According to r2SCAN+rVV10, Mg3FeO4(OH) in P-3m1 has a mean atomic volume of 10 Å³/atom.

According to HSE06, AgInS2 (silver indium sulfide) in R-3m has a calculated bandgap energy of 0.9 eV. Experiment gives AgInS2 (orthorhombic) a band gap of 1.98 eV (bulk value).

At the r2SCAN+rVV10 level, K3Ni2O4 in Cmcm (remark: the magnetic order is undecided) shows a maximum magnetic moment on an individual atom of 0.35 μB, a μ_0M_s of 0.08 T, an unsigned degree of spin polarisation at E_F of 100 % and an energy of the lowest non-ferromagnetic order relative to the ferromagnetic state of 0.0 meV per magnetic atom.

According to r2SCAN, Cr(OH)2 in I4122 has a maximum magnetic moment on an individual atom of 2.95 μB, a μ_0M_s of 0.00 T and an energy of the lowest non-ferromagnetic order relative to the ferromagnetic state of -31 meV per magnetic atom.

At the HSE06 level, Li2Ni2TeO6 in Cm shows a calculated bandgap energy of 4.2 eV.

At the r2SCAN level, CsNiPb4 in I4/mcm shows a formation energy of -0.1 eV per atom.

According to r2SCAN, Hf2CN in I41/amd has a formation energy of -1.6 eV per atom.

At the PBE+U level, CaZnMn2O4 in Cmmm shows a net magnetization of 0.0 μ_B/atom.

At the PBE level, SrRu2As2 in I4/mmm shows a formation energy of -0.7 eV per atom.

At the r2SCAN level, CaNiGe2 in Cmcm shows a mean atomic volume of 18 Å³/atom.

According to r2SCAN+U, NiRuSbO6 in P-421m has a calculated bandgap energy of 0.0 eV.

According to HSE06, Ga6Te7I4 in Imm2 has a calculated smallest direct gap of 1.29 eV.